O2Se (C2/c) was studied in r²SCAN+D3(BJ) (remark: doubtful: it relaxed to a cell whose proportions differ from the given one's by over 8%), where its lowest optical phonon at the zone centre (negative if imaginary) equals 118.9 cm⁻¹.